Computed values

Formula & Symmetry & Case & Theory & Remark & Result \\
\hline
HgN$_2$ & C2/m & In substitutional on Hg, 1 in 12 & TASK & - & calculated maximum bandgap in the neighbourhood of the Fermi energy 1.510 eV; calculated energy gap between occupied and unoccupied states 0.000 eV \\
KLuO$_2$ & R$\bar{3}$m & (11$\bar{2}$0) facet, 6.7 Å film & PBEsol & - & ionization potential 3.69 eV \\
PdNiGe & P4/nmm & Al substituting for Pd, 1 in 8 & v2-sregTM & - & density of electronic states g(E) within roughly 0.4 eV on either side of the Fermi level 0.391 states/eV per atom \\
MoPd$_2$ & R$\bar{3}$m & (0001) facet, 6.7 Å film & rVV10 & - & E$_{surf}$ 1.34 J m⁻² \\
In$_7$NP$_3$As$_3$ & Imm2 & Ti substitutional on In (site 7 of 7), 1 in 14 & PBEsol & doubtful & total spin magnetic moment of the cell 0.349 Bohr magnetons; maximum local spin moment 0.231 Bohr magnetons \\
InAuSb2 & P3m1 & (11-20) surface, 4.3 Å film & r²SCAN & - & E$_{surf}$ 0.37 J m⁻² \\
VMo$_2$ & Cmcm & (001) facet, 13.0 Å film & r²SCAN & - & density of electronic states g(E) within roughly 0.2 eV on either side of the Fermi level 0.755 states/eV per atom \\
Ba$_4$In$_2$O & P2$_1$/m & - & r2SCAN+D3(BJ) & - & density of electronic states g(E) within roughly 0.4 eV on either side of the Fermi level 0.724 states/eV per atom \\